Calculated properties

crystal; symmetry; theory; remark; energy of the lowest plasmon for the best-conducting or the mean polarisation [eV]
C1 Hf3 Si1; Cmcm; r2SCAN+rVV10, for the best-conducting or the mean polarisation; above a zero of ε1 at 1.46 eV that is too damped to count; 19.14
Ba7Al13; P-3m1; r2SCAN, for the best-conducting or the mean polarisation; above a zero of ε1 at 1.16 eV that is too damped to count; 10.82
Bi2 Mn1 Zr6; P6̄2m; r2SCAN, for the best-conducting or the mean polarisation; above a zero of ε1 at 0.65 eV that is too damped to count; 16.37
Ge1 Nd1 Si1; Imma; r2SCAN, for the best-conducting or the mean polarisation; -; 14.72